First-principles data

Calculations on a SrTiO3–CaZrO3 perovskite superlattice with (111) orientation (alternating 3 and 1 cation planes, zero stress) with HSE06 on r2SCAN+rVV10 geometries (remark: not checked against measurements) yield a formation energy relative to 0.75 perovskite SrTiO3 + 0.25 perovskite CaZrO3 of 95.1 meV per formula unit.